crystal  symmetry  system  method  remark  result
Ga4Al3As7  C2  neutral Ga monovacancy (site 1 of 2), supercell of 28 atoms  HSE06 hybrid DFT  -  calculated widest DOS gap near the Fermi level EF 1.503 eV; calculated E_LUMO − E_HOMO 0.000 eV
KIn5S8  C2/m  neutral In interstitial, 28-atom cell  r2SCAN meta-GGA  -  calculated widest DOS gap near the Fermi level EF 1.343 eV; calculated E_LUMO − E_HOMO 0.000 eV
K3AuSn4  Pmmn  neutral interstitial He, supercell of 32 atoms  TASK  -  calculated widest DOS gap near the Fermi level EF 0.939 eV; calculated E_LUMO − E_HOMO 0.939 eV
CuB2SnO6  P-1  neutral O vacancy (site 2 of 3), 30-atom cell  HSE06 hybrid DFT  -  calculated widest DOS gap near the Fermi level EF 1.016 eV; calculated E_LUMO − E_HOMO 0.355 eV; total spin magnetic moment of the cell 1 Bohr magnetons; largest local spin magnetic moment μ_spin 0.797 Bohr magnetons
MgP2  Cmce  substitutional Pb on the P site (3-fold site), 1 out of 48  r2SCAN meta-GGA  -  calculated widest DOS gap near the Fermi level EF 0.270 eV; calculated E_LUMO − E_HOMO 0.270 eV
SrBi2ZrO6  R3  -  rev-vdW-DF2  -  calculated widest DOS gap near the Fermi level EF 3.223 eV; calculated E_LUMO − E_HOMO 3.223 eV
In5P4As  I-4  neutral In monovacancy (next to 1 As and 3 P), supercell of 30 atoms  PBEsol+D3(BJ)  doubtful: the moment doesn't fit the electron count, so bands are partly filled on this k-mesh  calculated widest DOS gap near the Fermi level EF 0.234 eV; calculated E_LUMO − E_HOMO 0.000 eV
SnSi7C8  C2  substitutional B on the C site (site 1 of 4), 1 out of 24  HSE06 hybrid DFT  doubtful: the cell isn't fully relaxed  calculated widest DOS gap near the Fermi level EF 1.620 eV; calculated E_LUMO − E_HOMO 0.000 eV